Simulation summary

TaRuIrZn (space group F-43m) / DFT-r2SCAN / electronic DOS at the Fermi energy: 0.062 per eV per atom
BaCu2Ga (space group P6_3/mmc) / DFT-r2SCAN / electronic DOS at the Fermi energy: 0.48 per eV per atom
Sr2LaIn3 (space group Cmmm) / DFT-r2SCAN / electronic DOS at the Fermi energy: 0.48 per eV per atom
W3Al (space group Pm-3n) / DFT-r2SCAN / electronic DOS at the Fermi energy: 0.39 per eV per atom
Am2(CN2)3 (space group C2/m) / DFT-r2SCAN / electronic DOS at the Fermi energy: 0.11 per eV per atom
BaAl2Si2 (space group Pnma) / DFT-r2SCAN / electronic DOS at the Fermi energy: 0.071 per eV per atom
Ag2AuSiTe4 (space group I-42m) / r2SCAN+rVV10 / electronic DOS at the Fermi energy: 0.64 per eV per atom
Sr2CaNi9 (space group R-3m) / DFT-r2SCAN / electronic DOS at the Fermi energy: 0.70 per eV per atom
Y6MgS8 (space group Fm-3m) / DFT-r2SCAN / electronic DOS at the Fermi energy: 0.27 per eV per atom
Zr3TiN4 (space group Pm-3m) / DFT-r2SCAN / electronic DOS at the Fermi energy: 0.37 per eV per atom
Sr4Pt3Ge (space group Pmm2) / DFT-r2SCAN / electronic DOS at the Fermi energy: 0.42 per eV per atom
HfPt (space group Pnma) / DFT-r2SCAN / electronic DOS at the Fermi energy: 0.59 per eV per atom